We ran r2SCAN+rVV10 on a neutral titanium-on-zinc antisite defect in zinc titanium nitride (ZnTiN2) (I-42d) (40-atom cell, from the pure elements) and found that its defect formation energy is -1.42 eV.
When a neutral zirconium monovacancy in Sc2ZrGaN (P4/mmm) (30-atom cell, from the pure elements) is calculated with GGA-PBEsol, the defect formation energy is 2.02 eV.
When a neutral copper monovacancy in CoCuAl (P3m1) (27-atom cell, from the pure elements) is calculated with GGA-PBEsol, the defect formation energy is 1.34 eV.
When a neutral zirconium monovacancy (next to 3 N) in Zr4Sn2CN (P-3m1) (32-atom cell, from the pure elements) is calculated with r2SCAN+SOC (remark: doubtful), the defect formation energy is 2.54 eV.
When a neutral cobalt monovacancy (next to 4 Fe, 5 Ni and 3 Pt) in Fe3Co2Pt3Ni4 (Pm) (24-atom cell, from the pure elements) is calculated with HSE (remark: doubtful: it includes the strain energy of another functional's geometry), the defect formation energy is 1.91 eV.
When a neutral Sb vacancy in In2GaAsSb2 (I-4m2) (30-atom cell, from the pure elements) is calculated with HSE (remark: doubtful: it includes the strain energy of another functional's geometry), the defect formation energy is 2.80 eV.
When a neutral germanium-on-tin antisite defect in ordered Sn0.125Ge0.875 (C2/m) (32-atom cell, Ge-rich) is calculated with GGA-PBEsol, the defect formation energy is 0.08 eV.
When a neutral Al vacancy (site 1 of 3) in Ag7Al3 (P1) (30-atom cell, Al-rich) is calculated with PET-MAD-S 1.6 (machine-learned potential), the defect formation energy is 0.59 eV.
When neutral interstitial boron in YCu11Zn (P-1) (26-atom cell, from the pure elements) is calculated with HSE (remark: doubtful: it includes the strain energy of another functional's geometry), the defect formation energy is 1.65 eV.
When a neutral Rh-on-Ti antisite in TiWRh3Co3 (P-4m2) (32-atom cell, from the pure elements) is calculated with BEEF-vdW (remark: doubtful: it includes the strain energy of another functional's geometry), the defect formation energy is 3.01 eV.
When a neutral As vacancy (site 1 of 4) in InGa6P3As4 (P1) (28-atom cell, from the pure elements) is calculated with r²SCAN, the defect formation energy is 3.73 eV.
When the neutral thallium self-interstitial in K2TlAsCl6 (R3) (30-atom cell, from the pure elements) is calculated with PET-OMat-S (machine-learned potential), the defect formation energy is 0.15 eV.
When a neutral ruthenium-on-titanium antisite defect in TiWRu3Co3 (P-4m2) (32-atom cell, from the pure elements) is calculated with MACE-MPA-0 (machine-learned potential), the defect formation energy is 2.10 eV.
We ran r²SCAN on a neutral barium monovacancy in BaCuSnSb (P2_1/m) (32-atom cell, from the pure elements) and found that its defect formation energy is 3.52 eV.
We ran mBEEF on a neutral O vacancy in Sc6Ga2O (Fm-3m) (36-atom cell, from the pure elements) (remark: doubtful: it includes the strain energy of another functional's geometry) and found that its defect formation energy is 6.25 eV.
We ran HSE on a neutral Pt-on-Mg antisite in Mg2Pt3Si (R-3m) (24-atom cell, from the pure elements) (remark: doubtful: it includes the strain energy of another functional's geometry) and found that its defect formation energy is 1.29 eV.
When a neutral tantalum-on-titanium antisite defect in Ti2TaMoS8 (Imm2) (24-atom cell, from the pure elements) is calculated with r2SCAN+D3(BJ), the defect formation energy is 0.63 eV.
We ran GGA-PBEsol on a neutral scandium-on-aluminum antisite defect in ScMnAl (Imma) (36-atom cell, from the pure elements) (remark: doubtful: the cells may be in different spin or electronic states, so their differences needn't come from the stated change) and found that its defect formation energy is 1.50 eV.
When a neutral Te-on-Pd antisite in Li2PdTeO6 (R3) (40-atom cell, from the pure elements) is calculated with GGA-PBEsol, the defect formation energy is -0.42 eV.
When a neutral Pd vacancy in CmPd3 (Pm-3m) (32-atom cell, Cm-rich) is calculated with GGA-PBEsol, the defect formation energy is 0.49 eV.
We ran r²SCAN on a neutral Cd-on-Zr antisite in ZrCd (P4/nmm) (36-atom cell, Cd-rich) and found that its defect formation energy is 0.05 eV.
When a neutral barium monovacancy in Ba2TiNbO6 (Fm-3m) (40-atom cell, from the pure elements) is calculated with r2SCAN+SOC, the defect formation energy is 4.03 eV.
We ran MACE-MPA-0+D3(BJ) (machine-learned potential) on a neutral oxygen monovacancy (5-fold site) in C2BiO3 (C2/m) (36-atom cell, from the pure elements) and found that its defect formation energy is 3.51 eV.
When a neutral magnesium-on-cadmium antisite defect (site 1 of 2) in ordered Mg0.5Cd0.5S (P3m1) (32-atom cell, from the pure elements) is calculated with SevenNet-l3i5 (machine-learned potential), the defect formation energy is -1.54 eV.